formula & symmetry & case & functional & defect formation enthalpy ΔH$_{f}$ [eV] \\
\hline
Ba$_{3}$CaFe$_{2}$O$_{9}$ & P$\bar{3}$m1 & Ca$_\text{Ba}$[0] defect (site 1 of 2), 30-site supercell, all Δμ = 0 relative to the elemental phases & r²SCAN & 0.50 \\